At the PBEsol level, a sheet of Sb<sub>2</sub>SnTe<sub>4</sub> (R-3m) (1L nanosheet) shows an ionisation energy of 5.0 eV.